First-principles data

| compound | system | method | remark | Marcus barrier for conduction-band electron capture by the +8 charge state [eV] |
|---|---|---|---|---|
| monoclinic HfO2 | S-on-O substitution, on the O site with 3 Hf neighbours at a mean 2.08 Å, net spin 0 μB at charge +8 and 1 μB at charge +7 | HISS | it has rearranged away from the named sites; the same atoms are lower as another defect; one charge is never the lowest (negative U); an unsure charge correction; the carrier changes its orbital on the way; one vibration describes it poorly; such barriers missed their lab check, and real ones can be far lower | 0.22 |